Simulation summary

PBE run on TiAu4 (I4/m), (001) surface, 5.9 Å film finished: density of states within about 0.2 eV of the Fermi energy = 0.911 states/eV per atom
PBE+D3(BJ) run on Al2PbGeI2 (P3m1), isolated sheet, 1 layer finished: density of states within about 0.2 eV of the Fermi energy = 0.335 states/eV per atom
PBE run on WGeSi (I4mm), (100)-oriented surface, 6.5 Å film finished: density of states within about 0.2 eV of the Fermi energy = 0.738 states/eV per atom
PBEsol run on rubidium hexabromoantimonate(IV) (Rb2SbBr6) (Fm-3m) finished: density of states within about 0.2 eV of the Fermi energy = 0.320 states/eV per atom
PBEsol run on AuCuSb (Pmm2), (010) surface, 10.5 Å film finished: density of states within about 0.2 eV of the Fermi energy = 0.379 states/eV per atom
PBE run on VNbC2 (R-3m), (10-10)-oriented surface, 5.3 Å film finished: density of states within about 0.2 eV of the Fermi energy = 0.507 states/eV per atom
LDA run on TaNbAsP (Imm2), (010)-oriented surface, 6.8 Å film (remark: doubtful) finished: density of states within about 0.2 eV of the Fermi energy = 0.472 states/eV per atom
rev-vdW-DF2 run on MoReS4 (Pm), isolated sheet, 2 layers finished: density of states within about 0.2 eV of the Fermi energy = 0.504 states/eV per atom